First-principles data

formula  symmetry  theory  remark  excess enthalpy over a mechanical mixture of Immm CsRb4I5 and Immm CsRb4Cl5 [meV/atom]
CsRb4ICl4  Imm2  optB88-vdW  doubtful: it includes the strain energy of another functional's geometry  16.25